DFT results

Task: estimate the HISS+SOC result for Co4Hf2Si3Ge (space group Amm2).
Answer: calculated band gap 0.0 eV